KZnAs [P63/mmc] by r²SCAN+rVV10 -> quadrupole coupling size (Zn) 37.5 MHz, highest NQR line (Zn) 11.2 MHz, field gradient Vzz (As) -5.61 ×10²¹ V/m², field gradient's asymmetry (As) 0.00, quadrupole coupling size (As) 42.2 MHz, highest NQR line (As) 21.1 MHz